Relaxed structures from a DFT study of C on Sb's site at the Ga core of the 30° Shockley partial in GaSb (F-43m)

They can include metastable forms and reference structures, such as a clean host or a free molecule. Learned potentials proposed many of the starting structures, and made any amorphous part.

The defect in the dipole's cell (CGa288Sb287, charge +1), relaxed in r2SCAN:
576
Lattice="23.1983 -21.2788 1.0439 21.9976 21.2788 -0.9209 0 0 17.3492" pbc="T T T"
Sb 13.51 10.202 -0.392
Ga 16.026 11.106 -0.266
Ga 31.081 11.052 -0.315
Sb 16.042 13.783 -0.256
Sb 18.599 6.648 -0.195
Sb 26.132 6.622 -0.162
Ga 21.112 7.516 -0.162
Ga 28.63 7.498 -0.219
Sb 21.081 10.173 -0.179
Sb 28.593 10.151 -0.228
Ga 23.59 11.046 -0.175
Ga 18.578 14.611 -0.159
Ga 26.091 14.586 -0.17
Sb 23.712 3.086 -0.072
Ga 18.67 3.991 -0.12
Ga 26.209 3.967 -0.098
Sb 23.589 13.705 -0.139
Sb 26.117 17.244 -0.09
Sb 18.655 17.267 -0.066
Ga 21.169 18.163 -0.041
Sb 21.346 -0.445 0.08
Ga 23.842 0.431 0.059
Ga 16.461 0.454 0.064
Ga 21.501 -3.1 0.2
Sb 14.017 -0.481 0.154
Ga 14.037 -3.146 0.307
Ga 29.079 -3.098 0.27
Sb 31.693 -7.5 0.438
Sb 34.23 -3.881 0.436
Ga 11.611 -6.833 0.501
Ga 34.208 -6.556 0.542
Sb 11.627 -4.217 0.508
Sb 9.08 -7.592 0.637
Ga 6.607 -3.134 0.768
Ga 36.767 -3.011 0.93
Sb 6.644 -0.454 0.93
Ga 4.207 0.482 1.043
Sb 44.518 -0.444 1.147
Sb 36.909 -0.361 1.209
Ga 42.011 0.45 1.187
Sb 4.56 3.123 1.302
Ga 7.116 3.992 1.373
Ga 37.324 3.976 1.539
Sb 7.176 6.653 1.479
Sb 37.36 6.634 1.636
Ga 9.712 7.506 1.694
Sb 12.356 3.05 1.832
Sb 34.829 3.185 1.825
Ga 32.374 7.537 1.79
Sb 32.347 10.181 1.823
Ga 12.251 11.105 1.757
Sb 14.804 6.648 1.863
Sb 29.894 6.622 1.937
Sb 17.295 10.207 1.921
Ga 27.341 11.034 1.949
Sb 10.36 -0.675 2.009
Ga 14.862 3.986 1.952
Ga 29.967 3.965 2.001
Sb 22.372 6.629 2.018
Ga 17.319 7.542 1.951
Ga 24.877 7.502 2.008
Sb 24.84 10.159 1.992
Ga 19.817 11.063 1.983
Sb 19.828 13.723 2.016
Sb 27.33 13.687 1.981
Ga 22.34 14.603 2.035
Sb 32.514 -0.454 2.145
Sb 19.941 3.101 2.075
Sb 27.476 3.082 2.07
Ga 22.447 3.973 2.085
Sb 22.394 17.262 2.124
Ga 24.9 18.154 2.102
Sb 25.149 -0.453 2.217
Ga 27.65 0.428 2.171
Ga 22.739 -17.273 2.332
Sb 17.613 -0.445 2.294
Ga 12.73 0.441 2.265
Ga 20.102 0.448 2.251
Sb 20.23 -18.171 2.356
Sb 22.823 -14.617 2.428
Ga 25.335 -13.728 2.439
Ga 22.833 -6.643 2.443
Sb 22.774 -3.985 2.376
Ga 17.756 -3.101 2.4
Ga 25.281 -3.108 2.381
Ga 17.84 -13.73 2.483
Sb 17.853 -11.075 2.52
Sb 25.365 -11.069 2.475
Ga 20.349 -10.185 2.474
Ga 27.881 -10.188 2.522
Sb 20.33 -7.528 2.459
Sb 27.877 -7.529 2.498
Ga 15.316 -6.666 2.539
Sb 15.274 -4.008 2.485
Sb 30.356 -3.985 2.485
Ga 32.869 -3.067 2.536
Ga 30.393 -6.643 2.581
Ga 10.337 -3.267 2.615
Ga 34.83 0.655 2.618
Sb 32.938 -11.093 2.689
Ga 12.852 -10.229 2.665
Sb 12.836 -7.586 2.695
Sb 35.472 -7.497 2.743
Ga 7.827 -6.722 2.825
Sb 7.841 -4.076 2.884
Ga 37.999 -6.636 2.975
Ga 8.097 0.452 2.996
Sb 38.05 -3.978 3.072
Ga 40.597 -3.128 3.152
Sb 3.015 -0.454 3.202
Ga 0.531 0.456 3.255
Sb 40.853 -0.472 3.375
Ga 38.377 0.394 3.392
Sb 8.424 3.069 3.529
Sb 38.527 3.074 3.701
Ga 36.127 7.519 3.83
Ga 10.993 3.889 3.925
Sb 10.989 6.58 3.896
Ga 33.635 4.152 3.983
Sb 33.598 6.758 3.98
Ga 13.509 7.51 4.008
Sb 13.51 10.189 3.955
Ga 31.102 11.036 4.021
Sb 18.587 6.653 4.143
Ga 28.644 7.507 4.113
Sb 28.601 10.16 4.107
Ga 16.031 11.075 4.089
Sb 16.048 13.741 4.119
Sb 16.148 3.099 4.166
Sb 31.215 3.079 4.164
Ga 18.661 3.991 4.221
Ga 26.217 3.963 4.236
Sb 26.146 6.62 4.172
Ga 21.105 7.516 4.177
Sb 21.078 10.175 4.156
Ga 23.587 11.053 4.162
Sb 23.593 13.714 4.195
Ga 18.573 14.603 4.191
Ga 26.1 14.595 4.165
Sb 26.15 17.258 4.242
Ga 31.29 0.399 4.33
Sb 23.72 3.087 4.262
Sb 18.628 17.262 4.287
Ga 21.145 18.154 4.306
Sb 28.817 -0.461 4.406
Sb 21.403 -0.446 4.404
Ga 23.896 0.434 4.382
Ga 16.295 0.451 4.433
Sb 23.977 -18.162 4.499
Ga 26.503 -17.262 4.517
Ga 21.515 -3.102 4.536
Sb 13.792 -0.474 4.547
Ga 19.006 -17.281 4.55
Sb 19.078 -14.622 4.64
Sb 26.587 -14.605 4.613
Ga 21.576 -13.729 4.605
Sb 21.598 -11.069 4.642
Ga 24.104 -10.184 4.64
Sb 24.09 -7.526 4.623
Ga 19.079 -6.649 4.63
Sb 19.022 -3.992 4.565
Sb 26.548 -3.995 4.575
Ga 14.011 -3.126 4.648
Ga 29.06 -3.106 4.618
Ga 29.113 -13.723 4.68
Sb 29.153 -11.059 4.706
Ga 16.607 -10.195 4.7
Sb 16.586 -7.542 4.692
Ga 26.602 -6.651 4.652
Sb 14.127 -11.117 4.789
Ga 31.679 -10.176 4.83
Sb 31.697 -7.501 4.775
Sb 34.245 -3.881 4.78
Ga 11.551 -6.661 4.85
Ga 34.217 -6.564 4.876
Sb 11.524 -3.988 4.861
Sb 9.076 -7.59 4.975
Ga 6.663 -3.146 5.099
Ga 34.903 0.674 5.143
Ga 36.813 -3.075 5.25
Sb 6.885 -0.475 5.209
Ga 4.375 0.454 5.335
Sb 44.488 -0.455 5.538
Ga 42.009 0.451 5.613
Sb 4.577 3.111 5.627
Sb 37.2 -0.46 5.654
Ga 7.125 3.982 5.69
Sb 7.183 6.647 5.804
Ga 37.343 4.033 5.9
Sb 37.369 6.673 5.993
Ga 9.716 7.505 6.025
Sb 34.875 3.166 6.071
Ga 12.25 11.11 6.096
Sb 12.318 3.032 6.19
Sb 14.792 6.632 6.21
Ga 32.371 7.549 6.193
Sb 32.348 10.188 6.189
Ga 14.843 3.963 6.299
Ga 29.953 3.975 6.314
Sb 29.889 6.63 6.28
Ga 17.31 7.53 6.301
Ga 24.881 7.499 6.339
Sb 17.293 10.198 6.278
Sb 24.84 10.155 6.325
Ga 27.341 11.027 6.287
Ga 19.816 11.056 6.322
Sb 27.324 13.68 6.322
Sb 32.764 -0.387 6.429
Sb 19.948 3.101 6.406
Sb 27.467 3.082 6.417
Ga 22.453 3.972 6.42
Sb 22.376 6.628 6.35
Sb 19.832 13.716 6.357
Ga 22.343 14.601 6.372
Ga 24.908 18.16 6.428
Ga 20.132 0.447 6.547
Sb 22.401 17.262 6.456
Sb 17.648 -0.451 6.564
Sb 25.112 -0.456 6.592
Ga 27.597 0.427 6.573
Sb 20.231 -18.165 6.716
Ga 22.739 -17.267 6.681
Sb 22.772 -3.986 6.721
Ga 17.759 -3.108 6.723
Ga 25.277 -3.11 6.726
Sb 22.822 -14.61 6.77
Ga 17.855 -13.718 6.825
Ga 25.332 -13.716 6.781
Sb 25.368 -11.058 6.814
Ga 20.353 -10.18 6.817
Sb 20.329 -7.525 6.805
Sb 27.889 -7.515 6.835
Ga 22.831 -6.643 6.788
Sb 15.278 -4.016 6.803
Sb 30.382 -3.959 6.819
Ga 12.566 0.425 6.765
Sb 17.856 -11.065 6.864
Ga 27.886 -10.176 6.863
Ga 15.323 -6.674 6.863
Ga 30.409 -6.623 6.917
Ga 32.9 -3.022 6.873
Sb 32.939 -11.094 7.026
Ga 12.862 -10.252 6.963
Sb 12.844 -7.604 6.958
Sb 35.466 -7.491 7.09
Ga 10.305 -3.26 7.136
Ga 7.821 -6.736 7.168
Ga 37.995 -6.638 7.335
Sb 7.817 -4.093 7.255
Sb 38.033 -3.978 7.451
Ga 40.577 -3.121 7.511
Sb 3.064 -0.446 7.486
Ga 7.928 0.481 7.492
Ga 0.574 0.456 7.578
Sb 10.284 -0.666 7.745
Sb 40.77 -0.459 7.785
Sb 8.386 3.094 7.883
Ga 38.286 0.458 7.961
Sb 38.502 3.12 8.084
Sb 10.98 6.593 8.238
Ga 36.125 7.528 8.194
Ga 10.972 3.905 8.273
Ga 33.669 3.962 8.316
Sb 33.642 6.626 8.318
Ga 13.504 7.52 8.349
Sb 13.51 10.202 8.295
Sb 28.595 10.148 8.446
Ga 31.085 11.044 8.367
Ga 16.028 11.1 8.441
Sb 16.168 3.093 8.501
Sb 31.188 3.109 8.496
Sb 18.599 6.649 8.48
Sb 26.135 6.619 8.514
Ga 21.113 7.515 8.512
Ga 28.634 7.495 8.458
Sb 21.081 10.173 8.494
Ga 23.589 11.046 8.498
Sb 23.589 13.705 8.532
Sb 16.043 13.776 8.488
Ga 18.578 14.607 8.527
Ga 26.09 14.586 8.502
Ga 31.448 0.471 8.591
Sb 23.715 3.085 8.605
Ga 18.67 3.992 8.554
Ga 26.213 3.964 8.581
Sb 26.117 17.244 8.581
Sb 18.651 17.264 8.62
Ga 21.166 18.161 8.642
Sb 28.945 -0.448 8.712
Ga 23.85 0.43 8.746
Ga 16.46 0.453 8.737
Sb 23.99 -18.161 8.837
Ga 26.515 -17.263 8.847
Sb 14.016 -0.482 8.827
Sb 21.352 -0.445 8.758
Ga 19.002 -17.278 8.909
Sb 26.593 -14.605 8.943
Ga 21.577 -13.727 8.949
Sb 19.006 -3.987 8.906
Sb 26.566 -3.982 8.912
Ga 21.501 -3.101 8.876
Sb 19.077 -14.619 8.989
Ga 29.121 -13.73 9.012
Sb 21.604 -11.068 8.982
Sb 29.156 -11.063 9.042
Ga 16.596 -10.198 9.043
Ga 24.11 -10.179 8.981
Sb 16.569 -7.541 9.034
Sb 24.101 -7.521 8.961
Ga 19.064 -6.646 8.971
Ga 26.614 -6.64 8.99
Ga 14.037 -3.147 8.98
Ga 29.083 -3.098 8.957
Sb 14.104 -11.093 9.139
Sb 31.694 -7.496 9.116
Sb 34.224 -3.865 9.135
Ga 31.68 -10.172 9.167
Ga 11.612 -6.836 9.171
Ga 34.209 -6.546 9.22
Sb 11.627 -4.219 9.179
Sb 9.082 -7.598 9.314
Ga 6.606 -3.134 9.44
Ga 36.776 -3.036 9.626
Sb 6.642 -0.454 9.601
Ga 4.205 0.484 9.714
Sb 44.522 -0.448 9.881
Ga 42.017 0.447 9.972
Sb 4.56 3.126 9.974
Ga 7.117 3.997 10.046
Sb 37.029 -0.428 10.161
Sb 7.178 6.66 10.154
Ga 37.333 3.99 10.329
Sb 37.367 6.643 10.35
Ga 9.715 7.517 10.37
Ga 12.254 11.132 10.437
Sb 12.356 3.049 10.506
Sb 34.851 3.149 10.525
Sb 14.806 6.646 10.54
Ga 32.384 7.522 10.494
Sb 32.351 10.17 10.508
Ga 14.863 3.984 10.627
Sb 29.896 6.622 10.619
Ga 17.322 7.533 10.633
Sb 17.303 10.196 10.611
Ga 27.342 11.032 10.623
Sb 10.359 -0.675 10.674
Sb 19.942 3.098 10.747
Ga 29.967 3.966 10.696
Sb 22.372 6.628 10.691
Ga 24.877 7.502 10.681
Sb 24.841 10.158 10.664
Ga 19.822 11.06 10.659
Sb 19.835 13.719 10.695
Sb 27.33 13.686 10.653
Ga 22.346 14.597 10.71
Sb 32.577 -0.425 10.848
Sb 27.478 3.081 10.754
Ga 22.447 3.972 10.759
Sb 22.4 17.256 10.799
Ga 24.905 18.152 10.777
Sb 25.165 -0.45 10.906
Ga 12.729 0.44 10.938
Ga 20.1 0.446 10.924
Ga 27.674 0.427 10.88
Ga 22.745 -17.271 11.022
Sb 17.61 -0.446 10.967
Sb 20.236 -18.169 11.066
Sb 22.827 -14.614 11.109
Ga 25.339 -13.723 11.118
Sb 20.332 -7.525 11.135
Ga 22.834 -6.64 11.12
Sb 22.776 -3.983 11.052
Ga 17.755 -3.103 11.074
Ga 25.283 -3.105 11.06
Ga 17.848 -13.726 11.177
Sb 17.855 -11.072 11.201
Sb 25.371 -11.063 11.152
Ga 20.351 -10.182 11.153
Ga 27.887 -10.178 11.2
Sb 27.887 -7.518 11.175
Ga 15.315 -6.667 11.212
Sb 15.273 -4.009 11.158
Sb 30.377 -3.967 11.166
Ga 12.852 -10.231 11.333
Ga 30.404 -6.624 11.261
Ga 10.336 -3.266 11.285
Ga 32.895 -3.038 11.263
Sb 32.944 -11.078 11.365
Sb 12.835 -7.587 11.365
Sb 35.479 -7.461 11.428
Ga 34.905 0.637 11.398
Ga 7.827 -6.721 11.497
Sb 7.84 -4.075 11.555
Ga 37.987 -6.55 11.703
Ga 8.101 0.455 11.664
Ga 40.589 -3.12 11.831
Sb 38.016 -3.86 11.854
Sb 3.042 -0.457 11.885
Ga 0.567 0.457 11.954
Sb 40.765 -0.468 12.146
Sb 8.427 3.072 12.2
Sb 38.504 2.99 12.473
Ga 36.116 7.547 12.518
Ga 38.212 0.229 12.602
Ga 10.995 3.891 12.598
Sb 10.992 6.584 12.569
Sb 13.513 10.197 12.627
Ga 33.669 4.088 12.701
Sb 33.613 6.711 12.675
Ga 13.51 7.515 12.681
Ga 31.1 11.04 12.694
Sb 16.148 3.096 12.839
Sb 18.592 6.642 12.818
Sb 26.143 6.623 12.847
Ga 28.641 7.509 12.79
Sb 21.082 10.172 12.831
Sb 28.6 10.162 12.781
Ga 16.031 11.085 12.767
Ga 23.591 11.05 12.836
Sb 16.054 13.757 12.798
Ga 26.105 14.593 12.839
Sb 23.719 3.088 12.938
Sb 31.225 3.08 12.854
Ga 18.663 3.983 12.895
Ga 26.215 3.966 12.914
Ga 21.107 7.513 12.851
Sb 23.6 13.711 12.869
Ga 18.581 14.607 12.866
Sb 26.155 17.255 12.916
Sb 18.634 17.261 12.959
Ga 21.152 18.144 12.98
Sb 21.4 -0.446 13.078
Sb 28.889 -0.448 13.103
Ga 16.291 0.449 13.106
Ga 23.892 0.435 13.057
Ga 31.389 0.408 13.06
Sb 23.994 -18.159 13.181
Ga 26.516 -17.253 13.194
Sb 19.02 -3.99 13.24
Ga 21.514 -3.101 13.21
Sb 13.789 -0.475 13.22
Ga 18.977 -17.318 13.26
Sb 19.07 -14.647 13.329
Sb 26.598 -14.595 13.289
Ga 21.568 -13.739 13.285
Sb 21.596 -11.075 13.319
Ga 24.103 -10.185 13.316
Sb 24.093 -7.525 13.298
Ga 19.078 -6.646 13.305
Ga 26.606 -6.645 13.327
Sb 26.556 -3.987 13.25
Ga 14.009 -3.126 13.321
Ga 29.07 -3.099 13.296
Ga 29.124 -13.705 13.356
Sb 29.172 -11.036 13.381
Ga 16.605 -10.19 13.377
Sb 16.584 -7.538 13.367
Sb 31.738 -7.445 13.449
Sb 14.119 -11.097 13.467
Ga 31.7 -10.132 13.504
Ga 11.548 -6.658 13.52
Ga 34.263 -6.441 13.547
Sb 11.522 -3.985 13.533
Sb 34.374 -3.726 13.464
Sb 9.074 -7.586 13.648
Ga 6.667 -3.145 13.772
Sb 6.907 -0.476 13.882
Ga 35.359 0.478 13.89
Ga 36.949 -2.451 14.022
Ga 4.405 0.455 14.008
Sb 44.516 -0.468 14.22
C 37.168 -0.409 14.263
Ga 42.036 0.423 14.307
Sb 4.589 3.114 14.302
Ga 7.133 3.988 14.364
Sb 7.191 6.654 14.478
Ga 37.345 4.105 14.592
Sb 37.363 6.724 14.676
Ga 9.722 7.517 14.696
Sb 34.949 3.058 14.753
Ga 12.255 11.132 14.761
Sb 12.318 3.031 14.864
Sb 14.793 6.629 14.881
Ga 32.368 7.551 14.859
Sb 17.3 10.187 14.942
Sb 32.345 10.191 14.858
Ga 14.843 3.96 14.972
Ga 29.953 3.976 14.996
Sb 22.375 6.629 15.026
Sb 29.887 6.631 14.955
Ga 17.313 7.522 14.971
Ga 24.879 7.501 15.014
Sb 24.84 10.157 15.001
Ga 27.34 11.028 14.962
Ga 19.82 11.054 14.996
Sb 19.84 13.714 15.029
Sb 27.325 13.681 14.998
Ga 22.35 14.596 15.046
Sb 32.938 -0.364 15.128
Sb 19.947 3.099 15.082
Sb 27.466 3.083 15.091
Ga 22.45 3.973 15.094
Sb 22.408 17.255 15.129
Ga 24.914 18.156 15.102
Sb 17.644 -0.451 15.238
Ga 20.127 0.446 15.22
Ga 27.6 0.428 15.235
Sb 25.114 -0.455 15.259
Sb 20.252 -18.19 15.399
Ga 22.747 -17.265 15.358
Sb 22.826 -14.611 15.446
Sb 22.772 -3.984 15.394
Ga 17.758 -3.106 15.397
Ga 25.277 -3.108 15.398
Ga 12.566 0.424 15.441
Ga 17.857 -13.705 15.503
Ga 25.335 -13.713 15.455
Sb 17.859 -11.056 15.539
Sb 25.372 -11.055 15.487
Ga 20.355 -10.175 15.491
Ga 27.89 -10.17 15.536
Sb 20.331 -7.52 15.479
Sb 27.896 -7.51 15.508
Ga 15.322 -6.669 15.537
Ga 22.832 -6.64 15.461
Sb 15.276 -4.013 15.478
Sb 30.396 -3.95 15.49
Ga 32.91 -3 15.526
Ga 12.853 -10.235 15.637
Sb 12.839 -7.591 15.632
Ga 30.417 -6.612 15.587
Sb 32.946 -11.079 15.696
Sb 35.468 -7.461 15.749
Ga 7.821 -6.732 15.841
Ga 10.306 -3.26 15.813
Sb 7.817 -4.09 15.93
Ga 37.973 -6.543 15.96
Ga 38.001 0.256 16.023
Sb 38.031 -3.854 16.078
Ga 40.595 -3.095 16.18
Sb 3.096 -0.451 16.153
Ga 0.616 0.455 16.236
Ga 7.934 0.482 16.171
Sb 10.287 -0.667 16.429
Sb 40.632 -0.435 16.384
Sb 8.389 3.095 16.558
Sb 38.464 2.968 16.668
Ga 10.973 3.905 16.947
Ga 33.687 3.953 16.938
Sb 10.981 6.593 16.909
Ga 36.106 7.562 16.863
Sb 33.637 6.622 16.973
Ga 13.505 7.52 17.017
Ga 31.465 0.452 17.214
Sb 16.167 3.093 17.176
Sb 31.203 3.1 17.16
Sb 28.949 -0.447 17.365
Sb 24.003 -18.163 17.508
Ga 26.523 -17.262 17.52
Ga 18.945 -17.327 17.555
Sb 26.597 -14.605 17.616
Ga 21.559 -13.744 17.619
Sb 24.099 -7.526 17.633
Ga 19.064 -6.643 17.645
Sb 19.005 -3.985 17.58
Sb 26.563 -3.984 17.583
Sb 19.059 -14.653 17.653
Ga 29.123 -13.731 17.685
Sb 21.597 -11.08 17.653
Sb 29.157 -11.064 17.715
Ga 16.595 -10.191 17.716
Ga 24.104 -10.187 17.653
Sb 16.569 -7.536 17.708
Ga 26.612 -6.643 17.66
Sb 14.096 -11.069 17.813
Ga 31.68 -10.175 17.84
